Computed values

SrCaNI in No. 187, P3m1 order with 100% unlike pairs | r²SCAN | theoretical band gap 2.52 eV
PuSi₃ in No. 221 | r²SCAN (remark: not the ground state) | formation energy -0.27 eV/atom
Sr₂MgH₆ in No. 164 | TASK | theoretical band gap 4.56 eV
CaMgO₄ in No. 148, P-1 order with 50% unlike pairs | HSE06 | volume 11.3 Å³/atom
Pu2Co in P-62m, +1.2% biaxial strain in the (0001) plane | CHGNet 0.3.0 (machine-learned potential) | volume 21.0 Å³/atom
Y₂TaP₃O in No. 71 | GGA-PBEsol | lowest optical phonon at the zone centre (negative if imaginary) -111.0 cm⁻¹
AgAuGa8 in C222 | r²SCAN | reflectance at 589 nm 79.46 % | refractive index at 589 nm 2.336 | extinction coefficient at 589 nm 5.862 | refractive index at 193 nm 0.554 | extinction coefficient at 193 nm 1.894
PtSn4 in P3121 | PET-OMat-S (machine-learned potential) | bulk modulus 60 GPa
BaYCu₂Ga₂ in No. 164 | HSE06 | density of states within about 0.2 eV of the Fermi level 0.467 states/eV per atom
MgCd₃SSe₃ in No. 156, -4.5% biaxial strain in the (0001) plane | vdW-DF3-opt1 | mean electron effective mass 0.10 m_e
TaNbPt in No. 69 | SevenNet-l3i5 (machine-learned potential) (remark: doubtful: it relaxed to a cell whose proportions differ from the given one's by over 8%) | lowest optical phonon at the zone centre (negative if imaginary) 21.86 cm⁻¹
C3Se8 in P-1, at 1 GPa | r²SCAN+D3(BJ) | theoretical smallest direct gap 1.364 eV
Pb₂Zn₅S₅Se₂ in No. 160 | HSE06 | theoretical band gap 1.13 eV
Zr₃Fe₂Rh in No. 123 | PBEsol+DMFT | largest lasting moment of a d shell in the paramagnet 0.509 μB | largest instantaneous moment of a d shell 1.751 μB | mass enhancement of the quasiparticles 1.595
Ca₂OF₂ in No. 164 | GGA-PBEsol (remark: doubtful) | hole mass (harmonic mean over directions) 2.242 m_e
Ni₃AlSn₂ in No. 123, at 2.5 GPa | GGA-PBEsol | reflectance at 589 nm 54.31 % | refractive index at 589 nm 2.535 | extinction coefficient at 589 nm 3.114 | refractive index at 193 nm 1.232 | extinction coefficient at 193 nm 2.679
Pb₂Hg₂ZnSe₅ in No. 119 | PET-MAD-S 1.6 (machine-learned potential) | volume 31.8 Å³/atom
Ti₂SnSe₆ in No. 162 | r²SCAN+D3(BJ) | density 5.409 g/cm³ | mean distance to the nearest neighbour 2.586 Å | lattice constant a 6.355 Å | lattice constant c 6.041 Å | mean distance from the Ti site to its 6 nearest neighbours 2.572 Å
Ti₂Si₂O₇ in No. 12, +2.25% uniaxial strain along [010] | MACE-MPA-0 (machine-learned potential) | volume 11.3 Å³/atom
Mn₆NiBi₂ in No. 189 | GGA-PBEsol (remark: doubtful) | spin polarisation near the Fermi level 20.79 %
FeS₆F₂ in No. 2, spins alternating (001) planes | LDA | largest spin moment on one atom 3.558 μB
YSc₂ZnN in No. 123 | HISS | lowest optical phonon at the zone centre (negative if imaginary) 104.0 cm⁻¹
Mg2RuH6 in Fm-3m, -2% uniaxial strain along [111] | r²SCAN | mean electron effective mass 0.72 m_e
AgInSn in F-43m | LDA | formation energy -0.04 eV/atom
NbWTi₂Te₈ in No. 25 | r²SCAN+rVV10 | density of states within about 0.4 eV of the Fermi level 0.485 states/eV per atom
Nb₂Mo₃ in No. 166 | HSE03 | volume 16.3 Å³/atom
VTi₅C₆ in No. 12, +0.75% biaxial strain in the (100) plane | r²SCAN | longest distance from C to its first shell of neighbours 2.186 Å | strain normal to the (100) plane -0.375 %
Cr₆InP in No. 200 | vdW-DF-cx | volume 12.3 Å³/atom
Ne in No. 225 | PET-OMat-S+D3(BJ) (machine-learned potential) | volume 20.2 Å³/atom
Hg₄Zn₄Se₇Te in No. 156 | MS-PBEl | theoretical band gap 0.00 eV
TeAsI in C2/m | PET-MAD-S 1.6+D3(BJ) (machine-learned potential) (remark: without LO-TO splitting) | highest zone-center phonon frequency 208 cm-1
Sc₄Ru in No. 166 | RPA@r²SCAN | formation energy -0.19 eV/atom